Crystal; Space group; Theory; Remark; Result
Ta4BeB3(111) surface; Pmm2; r2SCAN; -; E_surf 3.43 J m⁻²
ScAsTe; Pnma; r²SCAN+rVV10; -; net magnetization 0.00 μB/atom
GdZnAlGe2; P3m1; r2SCAN; -; volume per atom 20.7 Å³/atom
CdFe(SO4)2; C2/m; r²SCAN+U; -; net magnetization 0.00 μB/atom
Li2SrCl4; I-42d; r2SCAN; -; "calculated density 2.48 g/cm^3; decomposition energy ΔE_d (compound minus competing phases) 36 meV/atom; cohesive energy (E_coh) 3.82 eV per atom"
CuMgInTe3; Cm; r²SCAN+rVV10; -; net magnetization 0.00 μB/atom
CsBa2Al2F11; I4/mmm; r2SCAN; -; calculated band-gap energy 8.16 eV
Cs3MnH5; I4/mcm; r2SCAN; -; volume per atom 24.2 Å³/atom
Fe4Pt; I4/m; r2SCAN; -; "largest atom-resolved magnetic moment 2.96 Bohr magnetons; net magnetization 2.20 T; absolute DOS spin polarization at E_F 55 %; E(lowest non-FM order) − E(FM) 128.8 meV per magnetic atom"
CdAsP(111) surface; C2; r²SCAN+rVV10; may be polar; E_surf 0.72 J m⁻²
SrMgH4; Cmc21; r2SCAN; -; "calculated density 2.59 g/cm^3; decomposition energy ΔE_d (compound minus competing phases) -6 meV/atom; cohesive energy (E_coh) 2.63 eV per atom"
Bi3FeO6; Cmc21; HSE06; -; calculated band-gap energy 3.07 eV